Simulation summary

Mo-Zn compound MoZn3 (space group P4/mmm) by vdW-DF3-opt2 => density of electronic states g(E) within roughly 0.2 eV on either side of the Fermi level 0.471 states/eV per atom, average Fermi velocity 5.210 10⁵ m/s
CsRb4Cl5 (cesium rubidium chloride) (space group Immm) by HSE06 => computed band gap 6.1 eV
Mo-Cu compound MoCu2 (space group P4/mmm) by PBEsol => bulk resistivity × MFP, c direction 5.777 10⁻¹⁶ Ω m²
WNbCSn (space group P-6m2) by r2SCAN+SOC => E_form -0.1 eV/atom
TiVMo2N2 (space group Imm2) by PBEsol (remark: without LO-TO splitting) => maximum zone-center phonon frequency (no LO-TO splitting) 668 cm⁻¹
SnO (tin oxide) (space group Pmn21), sheared by +2.4% between the [100] and [001] axes by r2SCAN+rVV10 (remark: without LO-TO splitting) => maximum zone-center phonon frequency (no LO-TO splitting) 527 cm⁻¹
Hf-Zr-Ru compound HfZr2Ru3 (space group P4/mmm), -3% strain applied along the [001] axis by r2SCAN => lowest zone-center optical phonon frequency (negative if imaginary) 80.18 cm⁻¹
Cr-Co-Al compound CrCo2Al (space group I4/mmm) by r2SCAN+rVV10 => computed band gap 0.0 eV; vs lab value: CrCo2Al (L2_1, Fm-3m): band gap = 0 eV (metallic, no gap)